Computed values

Formula & Symmetry & System & Functional & Result \\
\hline
Cu$_{4}$Al$_{3}$ & I4/mmm & +0.5% axial strain in the [001] direction & AM05 & density of electronic states g(E) within roughly 0.2 eV on either side of the Fermi level 0.194 states/eV per atom \\
Pr2CoCrO6 & R-3 & - & PBEsol & density of electronic states g(E) within roughly 0.2 eV on either side of the Fermi level 1.689 states/eV per atom; spin polarization near the Fermi level 99.68 %; largest on-site spin moment 2.088 Bohr magnetons \\